Calculated properties

* VAsBr (P3m1), +2% uniaxial strain along [1-100]: LDA DOS near E_F (about ±0.2 eV) 0.998 states/eV per atom, mean Fermi speed 2.121 10⁵ m/s, near-E_F spin polarization 13.31 %, highest spin moment of any atom 0.352 μ_B
* CdGeBi2 (I-42d): LDA (remark: doubtful) DOS near E_F (about ±0.2 eV) 0.127 states/eV per atom